First-principles data

- RbKPdBr$_3$Cl (Pm, monoclinic): PET-MAD-S 1.6 (machine-learned potential) v$_t$ (polycrystal) 1.489 km s⁻¹, Debye temperature from elastic constants 151.4 K
- Na2LiS3 (Cm): r²SCAN+D3(BJ)-ATM electron effective mass 0.72 mₑ
- Cu$_2$In (Cmcm, orthorhombic), at 4 GPa: HISS (remark: without LO-TO splitting) highest-frequency Γ mode without LO–TO splitting 212 cm⁻¹
- IrAgCu$_3$ (Cm, monoclinic), +1.2% biaxial strain in the (001) plane: r²SCAN mean density of states in a window of roughly ±0.2 eV centred on E$_F$ 0.524 states/eV per atom, E(ε) − E(0) 4.311 meV per atom, average in-plane stress (σ$_{xx}$ + σ$_{yy}$)/2 (tensile > 0) 4.104 GPa
- Hf$_2$Ta$_2$CN$_3$ (P4mm, tetragonal): BLYP enthalpy of formation -1.2 eV per atom
- Ge$_5$Si (P3m1, trigonal), +1.6% uniaxial strain along [0001], other dimensions held: HSE06 calculated energy band gap 0.9 eV
- RbAgMg$_2$Sb$_2$ (P4mm, tetragonal): HISS mean density of states in a window of roughly ±0.4 eV centred on E$_F$ 0.093 states/eV per atom
- HgMg$_3$Se$_3$Te (P3m1, trigonal), +2.4% biaxial strain in the (11-20) plane, other dimensions held: B3LYP+SOC calculated lowest direct bandgap 1.042 eV, E(ε) − E(0) 9.544 meV per atom, average in-plane stress (σ$_{xx}$ + σ$_{yy}$)/2 (tensile > 0) 2.066 GPa
- SrMoF$_6$ (C2/m, monoclinic), +0.75% biaxial strain in the (100) plane: PBEsol unit-cell parameter a 6.751 angstrom, cell length b 6.618 angstrom, c 5.494 angstrom, density 4.274 g/cm³, mean NN distance 2.019 angstrom, d$_{min}$(F–first shell) 1.920 angstrom
- In$_4$AlP$_3$Sb$_2$ (Imm2, orthorhombic), at 6 GPa: r²SCAN wavenumber of the lowest-lying optical phonon at the Brillouin zone centre (negative if imaginary) 22.10 cm⁻¹
- Ti$_2$RhPtPb$_2$ (P$\bar{6}$m2, hexagonal): HSE06 wavenumber of the lowest-lying optical phonon at the Brillouin zone centre (negative if imaginary) 55.62 cm⁻¹
- Cd4SSe3 (Cm): PBEsol enthalpy of formation -0.6 eV per atom
- GaAl$_3$N$_2$As$_2$ (P3m1, trigonal): rMS-RPBEl average volume per atom 17 A^3/atom
- MgCd$_3$Se$_2$Te$_2$ (Amm2, orthorhombic): PBEsol harmonic mean of the directional hole effective masses 0.196 mₑ, G$_{Hill}$ 14.06 GPa, polycrystalline Young's modulus (Hill) 38.18 GPa, Poisson's ratio from the Hill-averaged bulk and shear moduli 0.357, longitudinal sound speed in the polycrystalline material 3.479 km s⁻¹
- Er3InN (Pm-3m): PBEsol (remark: doubtful) mean density of states in a window of roughly ±0.2 eV centred on E$_F$ 2.641 states/eV per atom
- HfZrTiN3 (P-6m2): r²SCAN density 8.978 g/cm³, mean NN distance 2.217 angstrom, unit-cell parameter a 3.094 angstrom, c 16.04 angstrom, mean distance between the titanium site and the 6 closest atoms 2.188 angstrom
- Ca$_2$MgO$_3$ (P$\bar{3}$m1, trigonal): PBEsol (remark: without LO-TO splitting) highest-frequency Γ mode without LO–TO splitting 555 cm⁻¹
- Ba$_4$Se$_2$BrCl$_3$ (Cm, monoclinic): r²SCAN mean distance between the barium site and the 6 closest atoms 3.251 angstrom
- LaRhSi3 (I4mm): PBEsol average volume per atom 18 A^3/atom
- LaCu$_2$GaGe (I4mm, tetragonal): r²SCAN enthalpy of formation -0.6 eV per atom
- Cs$_2$RbTlCl$_4$ (I4/mmm, tetragonal), -1% uniaxial strain along [001]: PBEsol+D3(BJ) (remark: without LO-TO splitting) highest-frequency Γ mode without LO–TO splitting 164 cm⁻¹
- ZnC$_4$H$_4$Se$_4$ (C2, monoclinic): HSE06 calculated energy band gap 2.6 eV
- Zr4SiC2P (P-6m2): PET-OMAD-S (machine-learned potential) average volume per atom 16 A^3/atom
- PbCd$_2$SeTe$_2$ (P3m1, trigonal): LDA mean density of states in a window of roughly ±0.2 eV centred on E$_F$ 0.148 states/eV per atom